Simulation summary

With r2SCAN, we obtain for the (10-10) Hf3Pt2NiAl3 surface (space group P-62m, #189) (6.1 Å thick film) a surface energy γ of 2.2 J/m2.
With PBEsol, we obtain for a neutral I vacancy (VI) in TlIO3 (space group R3m, #160) (supercell of 45 atoms) a theoretical widest gap in the density of states around EF of 1.282 eV and a theoretical energy of the lowest unoccupied state relative to the highest occupied state of 0.500 eV.
Calculations on Sc6Pd2GaSn3 (space group I4mm, #107) with PBEsol yield a polycrystalline longitudinal elastic wave velocity vl of 4.457 km s⁻¹, a speed of sound (shear waves, polycrystal) of 2.191 km s⁻¹ and a Debye characteristic temperature from elastic data of 270.2 K.
Calculations on a neutral O vacancy (site 5 of 6) in Ca4LuB3O10 (space group Cm) (36-atom cell) with r2SCAN+D4 yield a theoretical widest gap in the density of states around EF of 2.900 eV and a theoretical energy of the lowest unoccupied state relative to the highest occupied state of 2.900 eV.
With HSE12, we obtain for Ge substituting for Ti in Ti3Se4 (space group P63/m) (1 in 12) a density of states N(E) averaged over approximately EF ± 0.4 eV of 0.286 states/eV per atom.
Calculations on a (10-11) film of Cr8Ru5 (about 8 Å thick, with Ta for the outermost Cr) with OFR2 yield a density of states N(E) averaged over approximately EF ± 0.2 eV of 1.220 states/eV per atom.
Calculations on the (110) surface of Zr4AgZn (space group P4/mmm) (9.2 Å film) with PBEsol yield a work function of 4.1 eV.
Calculations on neutral antisite Ga on the Li sublattice (GaLi) (site 2 of 2) in Li2InGaTe4 (space group I-4, #82) (40-atom supercell, referenced to the pure elements) with vdW-DF2 (remark: doubtful: it includes the strain energy of another functional's geometry) yield an energy of formation of 2.4 eV.
With HSE06, we obtain for ordered W1.5Mo1.5Al (space group Pmm2, #25) a density of states N(E) averaged over approximately EF ± 0.4 eV of 0.352 states/eV per atom, a Hill-averaged shear modulus GH of 147.3 GPa, a Young's modulus E in the Hill approximation of 372.1 GPa, a Poisson's ratio from the Hill-averaged bulk and shear moduli of 0.263, a polycrystalline longitudinal elastic wave velocity vl of 6.103 km s⁻¹ and a speed of sound (shear waves, polycrystal) of 3.462 km s⁻¹.
Calculations on the (010) CoPt2Ni3 surface (space group Cm, #8) (3.9 Å thick film) with HISS (remark: doubtful: it includes the strain energy of another functional's geometry) yield a surface energy γ of 1.9 J/m2.
With r2SCAN, we obtain for a neutral Ta vacancy (VTa) (next to 2 Pd and 12 Ta) in Ta3Pd2 (space group I4/mmm, #139) (supercell of 25 atoms) a density of states N(E) averaged over approximately EF ± 0.4 eV of 0.708 states/eV per atom.
With PET-OMat-S (machine-learned potential), we obtain for the (11-20) surface of HfZr2NbN4 (space group R-3m) (8.0 Å film) a surface energy γ of 2.2 J/m2.
Calculations on the (100) Ta5Cr surface (space group Cmmm, #65) (9.2 Å thick film) with r2SCAN+rVV10 yield a density of states N(E) averaged over approximately EF ± 0.2 eV of 1.126 states/eV per atom.
Calculations on ScIn2AlN4 (space group P2/m, #10) with mBEEF yield a theoretical widest gap in the density of states around EF of 1.348 eV and a theoretical energy of the lowest unoccupied state relative to the highest occupied state of 1.348 eV.
With rev-vdW-DF2, we obtain for a 2D form of CaBi2O4 (space group R-3m, #166) (1 ML) an EA of 1.7 eV.
Calculations on spinel SnGe2N4 with v2-sregTM yield a conduction-band effective mass of 0.15 m_e.
Calculations on Ti replacing Sn (TiSn) in IrSn2 (space group Fm-3m, #225) (1 out of 16) with OFR2 (remark: doubtful: it includes the strain energy of another functional's geometry) yield an energy of substitution of -1.3 eV.
With LDA, we obtain for a neutral Mg vacancy in MgHgSeTe (space group Pmm2) (32-atom cell, from the pure elements) (remark: doubtful: it includes the strain energy of another functional's geometry) an energy of formation of 3.9 eV.
With HSE06, we obtain for the (010) CuGeO3 surface (space group P2_1/c, #14) (10.1 Å thick film) (remark: doubtful: two programs disagree under PBEsol) a net spin moment of 0.2 μB per atom.
With rev-vdW-DF2, we obtain for Sb replacing Ge (SbGe) in GeSi2 (space group P6_3/mmc, #194) (1 out of 12) (remark: doubtful: it includes the strain energy of another functional's geometry) an energy of substitution of 1.0 eV.
With HSE06, we obtain for ordered Ta0.5Nb0.5Mo (space group P4/mmm, #123) a density of states N(E) averaged over approximately EF ± 0.4 eV of 0.586 states/eV per atom.
With PBEsol, we obtain for a neutral La vacancy (VLa) in SrMgLaIn (space group F-43m, #216) (supercell of 32 atoms) a density of states N(E) averaged over approximately EF ± 0.4 eV of 0.718 states/eV per atom.
Calculations on the (110) surface of Rh3Pd (space group P4/mmm) (3.8 Å film) with GAM (remark: doubtful: it includes the strain energy of another functional's geometry) yield a surface energy γ of 2.0 J/m2.
Calculations on Al3Ga2N3As2 (space group C2) with PBEsol yield a conduction-band effective mass of 0.13 m_e.
Calculations on a (100) film of TaSiP (about 8 Å thick (on the ordered crystal's own axes), with V for the outermost Ta) with HSE06 yield a density of states N(E) averaged over approximately EF ± 0.2 eV of 0.240 states/eV per atom, a spin polarisation of the electronic states near the Fermi level of -45.63 % and a maximum site-projected spin moment of 1.489 μB.
With LDA, we obtain for a neutral Cl vacancy (VCl) in SbTeCl (space group P3m1, #156) (27-atom supercell, referenced to the pure elements) (remark: doubtful: it includes the strain energy of another functional's geometry) an energy of formation of 2.3 eV.
Calculations on neutral antisite P on the In sublattice (PIn) (site 3 of 5) in In5AlP3Sb3 (space group Cm, #8) (36-atom supercell, referenced to the pure elements) with r2SCAN+SOC (remark: doubtful: it includes the strain energy of another functional's geometry) yield an energy of formation of 2.2 eV.
Calculations on the (010) surface of MgZn4Se4Te (space group Imm2) (8.2 Å film) with r2SCAN yield an ionization energy of 5.7 eV.
With mTASK, we obtain for Pt replacing Co (PtCo) in Ru2IrCo (space group P-6m2, #187) (with 25% platinum) a density of states N(E) averaged over approximately EF ± 0.4 eV of 0.942 states/eV per atom, a spin polarisation of the electronic states near the Fermi level of 1.69 % and a maximum site-projected spin moment of 2.021 μB.
Calculations on the (100) surface of Ta6Nb (space group C2/m) (15.4 Å film) with HSE03 yield a density of states N(E) averaged over approximately EF ± 0.2 eV of 1.099 states/eV per atom.
Calculations on the (110) AuCu2 surface (space group I4/mmm, #139) (6.5 Å thick film) with HISS+SOC (remark: doubtful) yield a work function of 4.9 eV.
Calculations on Cd replacing In (CdIn) (site 1 of 2) in In2Ga2SeTe3 (space group P3m1, #156) (1 out of 8) with OFR2 (remark: doubtful: it includes the strain energy of another functional's geometry) yield an energy of substitution of 0.7 eV.